cubic Nd4O15Sr12 [Im-3m, No. 229] by DFT-r2SCAN => smallest principal value of ħω_p 3.62 eV, middle principal plasma frequency normalised by the highest 1, solar-weighted absorptance of a planar surface 60 %, visible light transmittance of a film 200 nm thick 1 %, quasi-static Q_LSPR (−ε1/ε2) at 555 nm 0.19, R at 555 nm 28 %
Sc3O2S2 [R-3m] by DFT-r2SCAN => smallest principal value of ħω_p 0.59 eV, middle principal plasma frequency normalised by the highest 1, solar-weighted absorptance of a planar surface 70 %, quasi-static Q_LSPR (−ε1/ε2) at 1064 nm 0.00, R at 1064 nm 52 %, absolute reflectance anisotropy between polarizations at 1064 nm 35 points
orthorhombic BaCa4KNb8O24Sr2 [Pmmm, No. 47] by DFT-r2SCAN => smallest principal value of ħω_p 4.24 eV, middle principal plasma frequency normalised by the highest 0.96, solar-weighted absorptance of a planar surface 42 %, visible light transmittance of a film 10 nm thick 97 %, quasi-static Q_LSPR (−ε1/ε2) at 633 nm 1.87, R at 633 nm 60 %
tetragonal K2MgSb [P4/nmm, No. 129] by DFT-r2SCAN => smallest principal value of ħω_p 0.52 eV, middle principal plasma frequency normalised by the highest 1, solar-weighted absorptance of a planar surface 74 %, visible light transmittance of a film 200 nm thick 6 %, quasi-static Q_LSPR (−ε1/ε2) at 555 nm 0.00, R at 555 nm 18 %
monoclinic S5Sc4SiY2 [C2/m, No. 12], wavelength: 555, thickness: 200 by DFT-PBEsol => smallest principal value of ħω_p 4.47 eV, middle principal plasma frequency normalised by the highest 1, R at 555 nm 35 %, quasi-static Q_LSPR (−ε1/ε2) at 555 nm 0.00, lightness L* 65, redness (a*) -4
tetragonal Ba6Bi3F8Sr [P4/mmm, No. 123] by r2SCAN+rVV10 => smallest principal value of ħω_p 0.03 eV, middle principal plasma frequency normalised by the highest 1, solar-weighted absorptance of a planar surface 53 %, visible light transmittance of a film 10 nm thick 97 %, quasi-static Q_LSPR (−ε1/ε2) at 633 nm 0.00, R at 633 nm 55 %
tetragonal AlN2Ti [P4/nmm, No. 129] by r2SCAN+rVV10 => smallest principal value of ħω_p 0.54 eV, middle principal plasma frequency normalised by the highest 1, solar-weighted absorptance of a planar surface 45 %, visible light transmittance of a film 10 nm thick 71 %, quasi-static Q_LSPR (−ε1/ε2) at 633 nm 0.00, R at 633 nm 58 %
RbB4N4 [P-6m2], wavelength: 1550, thickness: 10 by DFT-r2SCAN => smallest principal value of ħω_p 1.06 eV, middle principal plasma frequency normalised by the highest 1, transparency bandwidth above the lowest plasmon energy 3.56 eV, R at 1550 nm 65 %, quasi-static Q_LSPR (−ε1/ε2) at 1550 nm 4.57, lightness L* 46